At the hybrid DFT (HSE06) level, hexagonal Mn4ZnGaN2 (P-6m2) (remark: doubtful) shows an energy of formation of -0.1 eV per atom.
According to r²SCAN+D3(BJ), TaW3Se8 (P-6m2) has an energy of formation of -0.7 eV per atom.
At the AM05 level, orthorhombic FeAlGe (Pnma) (remark: doubtful: it includes the strain energy of another functional's geometry) shows an energy of formation of -0.2 eV per atom.
At the LAK level, SrB2PbO6 (R-3) (remark: doubtful: it includes the strain energy of another functional's geometry) shows an energy of formation of -2.4 eV per atom.
According to SevenNet-0 (machine-learned potential), tetragonal K2ZrI4Br2 (I4/m) has an energy of formation of -1.5 eV per atom.
According to vdW-DF-cx, tetragonal Hf4AgIn3 (I4/mmm) (remark: doubtful: it includes the strain energy of another functional's geometry) has an energy of formation of -0.2 eV per atom.
According to SCAN, Cu2InGaS4 (I-42m) (remark: doubtful: it includes the strain energy of another functional's geometry) has an energy of formation of -0.7 eV per atom.
At the DFT (LDA) level, hexagonal MgHf5 (P-62m) (remark: doubtful: it includes the strain energy of another functional's geometry) shows an energy of formation of 0.1 eV per atom.
According to PET-OMat-S (machine-learned potential), rhombohedral TaB3 (R-3m) has an energy of formation of -0.4 eV per atom.
At the BEEF-vdW level, monoclinic La2Sc4P2S (Cm) (remark: doubtful: it includes the strain energy of another functional's geometry) shows an energy of formation of -1.0 eV per atom.
At the DFT (PBEsol) level, tetragonal Ru4CoPt3Al8 (I4/mmm) shows an energy of formation of -0.9 eV per atom.
According to hybrid DFT (HSE06), monoclinic ZnBr3 (C2) (remark: doubtful: it includes the strain energy of another functional's geometry) has an energy of formation of -0.8 eV per atom.
According to hybrid DFT (HSE06), monoclinic Ag2Sc2Te3Se (Pc) has an energy of formation of -0.9 eV per atom.
At the DFT (PBEsol) level, BaNa6As (R-3m) shows an energy of formation of -0.1 eV per atom.
According to hybrid DFT (HSE06), trigonal SnGe2SSe2 (P3m1) (remark: doubtful: it includes the strain energy of another functional's geometry) has an energy of formation of -0.2 eV per atom.
At the TM level, monoclinic Co3Cu2In (C2/m) (remark: doubtful: it includes the strain energy of another functional's geometry) shows an energy of formation of 0.2 eV per atom.